DFT results

At the DFT-r2SCAN level, gadolinium oxyhydride (space group F$\bar{4}$3m, #216) shows a stiffness coefficient c$_{11}$ of 229 GPa, a stiffness coefficient c$_{12}$ of 77.1 GPa and a stiffness coefficient c$_{44}$ of 73.3 GPa. At the r2SCAN+rVV10 level, C$_{4}$H$_{22}$Cl$_{3}$NdO$_{10}$ (space group P$\bar{1}$, #2) shows a stiffness coefficient c$_{45}$ of -3.0 GPa, a stiffness coefficient c$_{46}$ of -1.8 GPa and a stiffness coefficient c$_{56}$ of 1.3 GPa. At the DFT-r2SCAN level, Sr2MgAg4Sn3 (space group P-4m2) shows a stiffness coefficient c$_{11}$ of 89.1 GPa, a stiffness coefficient c$_{12}$ of 23.4 GPa, a stiffness coefficient c$_{13}$ of 48.7 GPa, a stiffness coefficient c$_{33}$ of 79.7 GPa, a stiffness coefficient c$_{44}$ of 17.6 GPa and a stiffness coefficient c$_{66}$ of 18.0 GPa. According to DFT-r2SCAN, TaZr$_{3}$Si$_{2}$ (space group Fmm2, #42) has a stiffness coefficient c$_{11}$ of 287 GPa, a stiffness coefficient c$_{12}$ of 87.1 GPa, a stiffness coefficient c$_{13}$ of 87.1 GPa, a stiffness coefficient c$_{22}$ of 272 GPa, a stiffness coefficient c$_{23}$ of 87.3 GPa and a stiffness coefficient c$_{33}$ of 290 GPa. At the DFT-r2SCAN level, PdSc$_{6}$As$_{2}$S$_{3}$ (space group C2/m, #12) shows a stiffness coefficient c$_{46}$ of -10.6 GPa. According to r2SCAN+rVV10, C$_{16}$H$_{36}$Ag$_{2}$N$_{8}$O$_{8}$ (space group P$\bar{1}$, #2) has a stiffness coefficient c$_{45}$ of 0.2 GPa, a stiffness coefficient c$_{46}$ of 0.6 GPa and a stiffness coefficient c$_{56}$ of 0.0 GPa. According to r2SCAN+rVV10, C$_{18}$H$_{20}$CuN$_{4}$O$_{6}$ (space group P$\bar{1}$, #2) has a stiffness coefficient c$_{45}$ of 1.5 GPa, a stiffness coefficient c$_{46}$ of -4.6 GPa and a stiffness coefficient c$_{56}$ of -3.4 GPa. At the DFT-r2SCAN level, GaPt$_{3}$Sr$_{2}$Si$_{4}$ (space group P$\bar{4}$m2, #115) shows a stiffness coefficient c$_{11}$ of 183 GPa, a stiffness coefficient c$_{12}$ of 64.8 GPa, a stiffness coefficient c$_{13}$ of 92.3 GPa, a stiffness coefficient c$_{33}$ of 186 GPa, a stiffness coefficient c$_{44}$ of 46.7 GPa and a stiffness coefficient c$_{66}$ of 30.6 GPa. According to DFT-r2SCAN, V$_{2}$ZrSrO$_{8}$ (space group P$\bar{3}$m1, #164) has a stiffness coefficient c$_{11}$ of 138 GPa, a stiffness coefficient c$_{12}$ of 72.4 GPa, a stiffness coefficient c$_{13}$ of 41.9 GPa, a stiffness coefficient c$_{33}$ of 110 GPa, a stiffness coefficient c$_{44}$ of 24.0 GPa and a stiffness coefficient c$_{14}$ of 12.5 GPa. At the DFT-r2SCAN level, Pd$_{3}$NiTi$_{2}$HfAs$_{4}$ (space group Pm, #6) shows a stiffness coefficient c$_{11}$ of 183 GPa, a stiffness coefficient c$_{12}$ of 108 GPa, a stiffness coefficient c$_{13}$ of 95.0 GPa, a stiffness coefficient c$_{22}$ of 212 GPa, a stiffness coefficient c$_{23}$ of 117 GPa and a stiffness coefficient c$_{33}$ of 247 GPa. According to r2SCAN+U, SrFePO$_{4}$F$_{2}$ (space group P2$_{1}$/c, #14) has a stiffness coefficient c$_{44}$ of 44.8 GPa, a stiffness coefficient c$_{55}$ of 52.3 GPa, a stiffness coefficient c$_{66}$ of 29.6 GPa, a stiffness coefficient c$_{15}$ of -15.6 GPa, a stiffness coefficient c$_{25}$ of -12.3 GPa and a stiffness coefficient c$_{35}$ of -5.1 GPa. According to DFT-r2SCAN, AlWTi$_{3}$ (space group C2/m, #12) has a stiffness coefficient c$_{44}$ of 71.5 GPa, a stiffness coefficient c$_{55}$ of 75.7 GPa, a stiffness coefficient c$_{66}$ of 47.1 GPa, a stiffness coefficient c$_{15}$ of 4.3 GPa, a stiffness coefficient c$_{25}$ of 9.4 GPa and a stiffness coefficient c$_{35}$ of -23.7 GPa. According to r2SCAN+rVV10, C$_{14}$H$_{16}$N$_{2}$O$_{6}$Zn (space group P$\bar{1}$, #2) has a stiffness coefficient c$_{45}$ of -6.1 GPa, a stiffness coefficient c$_{46}$ of -4.3 GPa and a stiffness coefficient c$_{56}$ of 6.7 GPa. At the r2SCAN+rVV10 level, zirconium tritelluride (space group Cmcm, #63) (remark: elastically unstable) shows a stiffness coefficient c$_{11}$ of 121 GPa, a stiffness coefficient c$_{12}$ of 8.5 GPa, a stiffness coefficient c$_{13}$ of 12.7 GPa, a stiffness coefficient c$_{22}$ of 44.6 GPa, a stiffness coefficient c$_{23}$ of 13.5 GPa and a stiffness coefficient c$_{33}$ of 80.3 GPa. At the DFT-r2SCAN level, Mg2ZrTi (space group P4mm) shows a stiffness coefficient c$_{11}$ of 146 GPa, a stiffness coefficient c$_{12}$ of 6.7 GPa, a stiffness coefficient c$_{13}$ of 38.1 GPa, a stiffness coefficient c$_{33}$ of 102 GPa, a stiffness coefficient c$_{44}$ of 54.8 GPa and a stiffness coefficient c$_{66}$ of 3.3 GPa. According to DFT-r2SCAN, GaAgLa$_{3}$ (space group Cmcm, #63) has a stiffness coefficient c$_{44}$ of 26.2 GPa, a stiffness coefficient c$_{55}$ of 17.7 GPa and a stiffness coefficient c$_{66}$ of 25.9 GPa. At the DFT-r2SCAN level, V$_{2}$SrTeO$_{8}$ (space group C2/m, #12) shows a stiffness coefficient c$_{44}$ of 43.3 GPa, a stiffness coefficient c$_{55}$ of 29.3 GPa, a stiffness coefficient c$_{66}$ of 18.5 GPa, a stiffness coefficient c$_{15}$ of -17.0 GPa, a stiffness coefficient c$_{25}$ of -10.3 GPa and a stiffness coefficient c$_{35}$ of -6.1 GPa. According to r2SCAN+U, ScCo$_{3}$Ca$_{6}$O$_{12}$ (space group C2, #5) has a stiffness coefficient c$_{11}$ of 263 GPa, a stiffness coefficient c$_{12}$ of 83.6 GPa, a stiffness coefficient c$_{13}$ of 106 GPa, a stiffness coefficient c$_{22}$ of 236 GPa, a stiffness coefficient c$_{23}$ of 83.4 GPa and a stiffness coefficient c$_{33}$ of 246 GPa. According to DFT-r2SCAN, PtNiZr$_{2}$ (space group P2$_{1}$/m, #11) has a stiffness coefficient c$_{11}$ of 230 GPa, a stiffness coefficient c$_{12}$ of 134 GPa, a stiffness coefficient c$_{13}$ of 125 GPa, a stiffness coefficient c$_{22}$ of 234 GPa, a stiffness coefficient c$_{23}$ of 149 GPa and a stiffness coefficient c$_{33}$ of 191 GPa. According to r2SCAN+rVV10, Sn$_{3}$SrSe$_{4}$ (space group Cmmm, #65) has a stiffness coefficient c$_{44}$ of 15.2 GPa, a stiffness coefficient c$_{55}$ of 60.3 GPa and a stiffness coefficient c$_{66}$ of 15.3 GPa. According to r2SCAN+rVV10, Ag$_{2}$OF$_{3}$ (space group P$\bar{1}$, #2) has a stiffness coefficient c$_{44}$ of 15.5 GPa, a stiffness coefficient c$_{55}$ of 11.6 GPa, a stiffness coefficient c$_{66}$ of 18.5 GPa, a stiffness coefficient c$_{14}$ of -2.2 GPa, a stiffness coefficient c$_{15}$ of 1.6 GPa and a stiffness coefficient c$_{16}$ of 7.6 GPa. At the DFT-r2SCAN level, Al$_{4}$GaAu$_{3}$Ba$_{2}$ (space group P$\bar{4}$m2, #115) shows a stiffness coefficient c$_{11}$ of 118 GPa, a stiffness coefficient c$_{12}$ of 35.7 GPa, a stiffness coefficient c$_{13}$ of 56.8 GPa, a stiffness coefficient c$_{33}$ of 93.7 GPa, a stiffness coefficient c$_{44}$ of 33.3 GPa and a stiffness coefficient c$_{66}$ of 20.1 GPa. At the DFT-r2SCAN level, TiSc$_{5}$C$_{4}$ (space group C2/m, #12) shows a stiffness coefficient c$_{46}$ of -3.6 GPa. At the DFT-r2SCAN level, NdNiSi2 (space group Cmcm) shows a stiffness coefficient c$_{11}$ of 190 GPa, a stiffness coefficient c$_{12}$ of 88.4 GPa, a stiffness coefficient c$_{13}$ of 66.1 GPa, a stiffness coefficient c$_{22}$ of 201 GPa, a stiffness coefficient c$_{23}$ of 91.9 GPa and a stiffness coefficient c$_{33}$ of 224 GPa.